First-principles data

B3LYP-D4/C-PCM run on third transition state in the aqueous cleavage of the Si-O bond of Si(NH2)3-OSiH3 (a cluster model of silicon oxynitride) by HF with HCl, 3 further explicit waters, etchant at 1 mol/L, its parts already together, associative path; at this point: H transfer finished: Si-O distance (bond to the leaving group) = 1.738 Å, magnitude of the imaginary frequency = 518 cm-1
B3LYP-D4/C-PCM run on third intermediate in the aqueous cleavage of the Si-O bond of SiF3-OHf(OH)3 (a cluster model of a silicate of Hf) by water (helped by H3PO4), 3 further explicit waters, etchant at 1 mol/L, associative path; at this point: adduct finished: Si-O distance (bond to the leaving group) = 1.795 Å